Cl3FPu2 (#12) by r²SCAN+rVV10 → calculated E_gap 0.00 eV
Bi2Ca6NO (#225) by DFT (r2SCAN) → incompressibility 57 GPa
Cl4F2K2Sn (#12) by r²SCAN+rVV10 → minimum tin–fluorine bond distance d_min 1.99 Å, minimum tin–chlorine bond distance d_min 2.42 Å, minimum potassium–fluorine bond distance d_min 2.75 Å
Au5Sb (#123) by DFT (r2SCAN) → 450 nm reflectance 61 %, 550 nm reflectance 67 %, 633 nm reflectance 70 %, 650 nm reflectance 70 %
Au6Ca2Si (#225) by DFT (r2SCAN) → ε″ (interband, 3 eV) 4.4, ε″ (interband, 5 eV) 4.3
α-Na3O4U by hybrid DFT (HSE06) → calculated E_gap 3.70 eV
Cl6Hg2Tl2Zr (#12) by r²SCAN+rVV10 → average Bader charge of Tl 0.72 e, average Bader charge of Hg 0.06 e, average Bader charge of Zr 2.44 e, average Bader charge of Cl -0.67 e
AuCaGaZn2 (#44) by DFT (r2SCAN) → width of the energy range where the principal components of Re ε differ in sign 0.00 eV, mean imaginary part of the interband dielectric function from 800 to 2500 nm 30
Hf2Cu2Sn (P4/mbm) by DFT (r2SCAN) → ε″ (interband, 0.5 eV) 61, ε″ (interband, 0.75 eV) 39, ε″ (interband, 1 eV) 33, ε″ (interband, 1.25 eV) 28, ε″ (interband, 1.5 eV) 25, ε″ (interband, 2 eV) 20
AlCo2Cu2GaTi2 (#115) by DFT (r2SCAN) (remark: metallic, and in good metals electrons carry most of the heat) → Pugh ratio (K/G) 1.90, vl 6.12 km/s, transverse elastic wave velocity vt 3.41 km/s, average sound velocity 3.79 km/s, TD 481 K, minimum lattice thermal conductivity 1.3 W/(m·K)
Au2SrTe2 (#141) by r²SCAN+rVV10 → ΔEf -0.72 eV/atom
Ba3Br2O5Sc2 (#139) by r²SCAN+rVV10 shifted to the HSE06 gap → refractive index at 589 nm (E ⊥ c) 2.00, refractive index for 589 nm light polarised parallel to the c-axis 2.01
AuFe (#123) by DFT (r2SCAN) → Vzz at the Fe nucleus 7.45 ×10²¹ V/m², EFG asymmetry parameter η at the Fe site 0.00
F8MoNa2 (#1) by r²SCAN shifted to the HSE06 gap → static refractive index n(0) 1.60, optical dielectric constant 2.57, index of refraction at 589 nm 1.63, static electronic birefringence 0.019, birefringence at 589 nm 0.019, Abbe no. 36
YSbS (I4/mmm) by DFT (r2SCAN) → ε″ (interband, 3 eV) 8.2, ε″ (interband, 5 eV) 9.4
CdNa2O6Si2 (#31) by DFT (r2SCAN) → number of electrons in occupied 4d states per Cd atom 9.9, barycentre of the filled part of the Cd 4d band referenced to the valence band edge Ev -6.05 eV, number of electrons in occupied 3p states per Si atom 0.9, barycentre of the filled part of the Si 3p band referenced to the valence band edge Ev -4.30 eV, number of electrons in occupied 2p states per O atom 5.2, barycentre of the filled part of the O 2p band referenced to the valence band edge Ev -2.45 eV